Computed values

We ran PBE on the (110) surface of VTiTaC3 (I4mm) (4.3 Å film) and found that its electronic density of states near the Fermi level (within about 0.2 eV) is 0.454 states/eV per atom.